DFT results

We ran GGA-PBEsol on trigonal ordered In0.5Ga0.5As (P3m1) and found that its unit-cell parameter a is 4.140 angstrom and its c-axis length is 13.70 angstrom.
When a substitutional silicon impurity at the phosphorus site in tetragonal MoPO5 (P4/n) (substituted fraction x = 1/4) is calculated with GGA-PBEsol, the unit-cell parameter a is 6.277 angstrom, the c-axis length is 4.213 angstrom, the avg. dopant–NN distance (4 neighbors) is 1.620 angstrom and the change in average atomic volume is 2.299 %.
When N substituting for C (site 1 of 6) in SnSi5C6 (P3m1) (1 in 18) is calculated with GGA-PBE, the unit-cell parameter a is 3.180 angstrom, the c-axis length is 15.61 angstrom, the avg. dopant–NN distance (4 neighbors) is 1.952 angstrom and the change in average atomic volume is -0.597 %.
We ran GGA-PBEsol on rhombohedral titanium chromium carbide TiCrC2 (R-3m) and found that its unit-cell parameter a is 2.930 angstrom, its c-axis length is 14.43 angstrom, its calculated density is 5.753 g cm⁻³, its nearest-neighbor distance averaged over all atoms is 2.057 angstrom and its mean nearest-neighbour (NN) distance of chromium for a coordination number of 6 is 2.039 angstrom.
When a substitutional silicon impurity at the arsenic site (site 3 of 5) in trigonal Ga4In2As5Sb (P3m1) (20% Si doping) is calculated with r²SCAN, the unit-cell parameter a is 4.127 angstrom, the c-axis length is 20.62 angstrom, the avg. dopant–NN distance (4 neighbors) is 2.442 angstrom and the change in average atomic volume is -1.317 %.
When a substitutional phosphorus impurity at the oxygen site in rutile-type silicon dioxide (1-in-16 doping, with -3.6% equibiaxial strain parallel to (001)) is calculated with GGA-PBE, the unit-cell parameter a is 4.081 angstrom, the c-axis length is 2.915 angstrom, the avg. dopant–NN distance (3 neighbors) is 2.082 angstrom and the change in average atomic volume is 6.046 %.
We ran PBE+D3(BJ) on a substitutional bismuth impurity at the tin site (site 1 of 2) in trigonal ordered Sn0.75Ge0.25Se2 (P-3m1) (substituted fraction x = 1/9) and found that its unit-cell parameter a is 3.813 angstrom, its c-axis length is 23.34 angstrom, its avg. dopant–NN distance (6 neighbors) is 2.856 angstrom and its change in average atomic volume is -0.257 %.
We ran GGA-PBEsol on monoclinic TaBiO2Se2 (Pm) and found that its unit-cell parameter a is 5.522 angstrom, its lattice constant b is 3.532 angstrom, its c-axis length is 6.771 angstrom, its calculated density is 7.808 g cm⁻³, its nearest-neighbor distance averaged over all atoms is 2.274 angstrom and its mean nearest-neighbour (NN) distance of bismuth for a coordination number of 6 is 2.714 angstrom.
When trigonal In2CO (P3m1) is calculated with GGA-PBE, the unit-cell parameter a is 3.697 angstrom and the c-axis length is 5.736 angstrom.
We ran DFT-LDA on trigonal HfTi2CN2 (P-3m1) and found that its unit-cell parameter a is 3.067 angstrom and its c-axis length is 7.411 angstrom.
When orthorhombic yttrium indium nitride Y3InN4 (Pmmm) is calculated with GGA-PBEsol, the unit-cell parameter a is 3.414 angstrom, the lattice constant b is 4.831 angstrom, the c-axis length is 6.746 angstrom, the calculated density is 6.531 g cm⁻³, the nearest-neighbor distance averaged over all atoms is 2.392 angstrom and the mean nearest-neighbour (NN) distance of yttrium for a coordination number of 6 is 2.404 angstrom.
When a substitutional phosphorus impurity at the silicon site (site 6 of 7) in rhombohedral ordered Ge0.125Si0.875 (R3m) (substituted fraction x = 1/28) is calculated with GGA-PBE, the unit-cell parameter a is 3.888 angstrom, the c-axis length is 37.84 angstrom, the avg. dopant–NN distance (4 neighbors) is 2.370 angstrom and the change in average atomic volume is -0.740 %.